DFT results

crystal & space group & case & experiment & theory & remark & result \\
\hline
Ti4CoCu3 & P4mm & Mo substituting for Ti (site 1 of 3), 1 in 16 & - & DFT-r2SCAN & - & mean density of states in a window of roughly ±0.4 eV centred on E$_{F}$ 0.762 states/eV per atom \\
LaRh2Zn5 & Immm & (010) surface, 11.2 Å film & - & DFT-r2SCAN & - & surface formation energy 1.11 J/m^2 \\
L12 MnPt3 & Pm-3m & - & ordered moment = 3.6 μB (Cu3Au type, for Mn, 77 K, neutron diffraction and magnetization) & DFT-PBEsol & - & mean density of states in a window of roughly ±0.4 eV centred on E$_{F}$ 0.855 states/eV per atom; largest on-site spin moment 3.695 μB \\
TiSiO4 & I41md & - & - & DFT-PBEsol & - & average high-frequency dielectric constant 5.903; zero-frequency electronic refractive index (directional average) 2.430 \\
TlCuS & P4/nmm & - & - & DFT (LDA) & - & shear modulus (VRH average) 12.47 GPa; VRH Young's modulus 33.97 GPa; elastic constant C$_{11}$ 73.60 GPa; elastic constant C$_{12}$ 20.19 GPa; elastic constant C$_{13}$ 35.44 GPa; elastic constant C$_{33}$ 44.77 GPa \\
Nb$_{4}$NiP (101) & P4/mcc & thickness t = 7.7 Å & - & DFT-PBEsol & - & mean density of states in a window of roughly ±0.2 eV centred on E$_{F}$ 1.024 states/eV per atom \\
Hf$_{3}$Zr$_{6}$N & Cmc2$_{1}$ & substitutional fluorine impurity at the nitrogen site, 1 of 4 replaced & - & DFT-PBEsol & - & mean density of states in a window of roughly ±0.4 eV centred on E$_{F}$ 0.850 states/eV per atom \\
SnPS$_{3}$ & - & substitutional thallium impurity at the tin site in a sheet, Tl doping level: 25% & - & SCAN & - & net μ$_{spin}$ per cell 1 μB; largest on-site spin moment 0.223 μB \\
Pd$_{2}$Ni$_{2}$Zn$_{3}$ & R$\bar{3}$m & - & - & MACE-MPA-0 (machine-learned potential) & - & volume per atom 13.4 Å3/atom \\
HfPt$_{9}$Sn$_{2}$ & P4/mmm & neutral hafnium antisite on the platinum site (site 2 of 4), 24-atom supercell, elemental reference states & - & SevenNet-0 (machine-learned potential) & - & E$_{form}$ -1.69 eV \\
WMo$_{3}$S$_{2}$Te$_{6}$ & Pm & neutral vacancy on the tellurium sublattice (site 1 of 6), calculated in a cell of 24 atoms & - & OFR2 & - & mean density of states in a window of roughly ±0.4 eV centred on E$_{F}$ 0.412 states/eV per atom \\
Ca$_{4}$PdAu$_{2}$Ag & R$\bar{3}$m & - & - & DFT-PBEsol & without LO-TO splitting & top zone-centre optical mode 211 cm^-1 \\
Pt8Au & I4/mmm & - & - & OFR2 & - & mean density of states in a window of roughly ±0.4 eV centred on E$_{F}$ 1.483 states/eV per atom \\
SnGe$_{15}$ & R3m & neutral vacancy on the germanium sublattice (site 14 of 15), calculated in a cell of 48 atoms & - & DFT-PBEsol & - & theoretical energy of the lowest unoccupied state relative to the highest occupied state 0.000 eV \\
TaFeRhZn (110) & F$\bar{4}$3m & thickness t = 10.6 Å & - & DFT-r2SCAN & - & average nearest-neighbor distance ⟨d$_{NN}$⟩ 2.553 angstrom; geometric slab thickness excluding atomic radii 8.912 angstrom; shortest nearest-neighbor distance 2.476 angstrom \\
Cd5Se4Te & I-4 & (100) surface, 14.6 Å film & - & DFT-HSE06 & - & average nearest-neighbor distance ⟨d$_{NN}$⟩ 2.593 angstrom; geometric slab thickness excluding atomic radii 14.35 angstrom; shortest nearest-neighbor distance 2.446 angstrom \\
MgZr$_{3}$Co$_{2}$ & P4/mmm & - & - & DFT-PBEsol & - & elastic constant C$_{13}$ 68.77 GPa; elastic constant C$_{33}$ 125.0 GPa; elastic constant C$_{44}$ 43.13 GPa; largest on-site spin moment 0.737 μB; Poisson's ratio (Voigt–Reuss–Hill average) 0.329; polycrystalline P-wave velocity 4.747 km s⁻¹ \\
Mo$_{9}$Pt$_{2}$Ag & P2/m & substitutional niobium impurity at the molybdenum site (site 2 of 4), 1 of 18 replaced & - & DFT-r2SCAN & - & lattice parameter a 5.614 angstrom; length of lattice vector b 3.951 angstrom; lattice parameter c 8.874 angstrom; average of the 12 shortest interatomic distances from the doping site 2.839 angstrom; change in cell volume per atom 0.682 % \\
CsGaH$_{4}$ (100) & Pnma & thickness t = 14.8 Å & - & DFT-r2SCAN & doubtful: the cells may differ in a second way, such as a distortion that only some of them made, so their differences needn't come from the stated change & theoretical lowest direct band-gap energy E$_{dir}$ 5.222 eV \\
CoAg$_{2}$Cu$_{2}$ & I4/mmm & - & - & MACE-MPA-0 (machine-learned potential) & - & bulk modulus K 109 GPa \\
gamma-TeO$_{2}$ (100) & - & thickness t = 8.6 Å & - & r²SCAN+D4 & - & CBM depth below vacuum 3.81 eV \\
W$_{3}$Mo & P4/mmm & - & - & DFT-HSE06 & - & mean density of states in a window of roughly ±0.4 eV centred on E$_{F}$ 0.347 states/eV per atom \\
Cd$_{3}$Hg$_{2}$STe$_{4}$ (010) & P1 & thickness t = 4.5 Å & - & vdW-DF2 & doubtful: it includes the strain energy of another functional's geometry & surface formation energy 0.19 J/m^2 \\
Sr3TiRuO7 & I4mm & neutral Sr vacancy (site 1 of 3), 48-atom cell & - & DFT-HSE06 & - & mean density of states in a window of roughly ±0.4 eV centred on E$_{F}$ 0.048 states/eV per atom; spin polarization around the Fermi energy -91.81 %; net μ$_{spin}$ per cell 10 μB; largest on-site spin moment 1.633 μB \\